Simulation summary

TASK run on C₆H₁₂O₆Re₂S₂ [P1̄], at 8 gigapascals (remark: doubtful) finished: directionally averaged hole effective mass (harmonic mean) = 3.270 m_e
DFT-r2SCAN run on sodium molybdenum oxide (Na₃MoO₄) [I4̄2m], same cell size and shape as Na₃CrO₄ finished: net magnetic moment μ = 0.12 μB/atom
PET-OMat-S (machine-learned potential) run on intermetallic Co₃NiCu₂ [P4mm], +0.5% isotropic strain within the (001) plane finished: volume = 11.2 Å3/atom
MACE-MPA-0 (machine-learned potential) run on L12 AlCu₃ finished: formation energy = -0.18 eV per atom; vs measured: AlCu3 (phase not stated): formation enthalpy = -16.8 kcal/mol (298 K)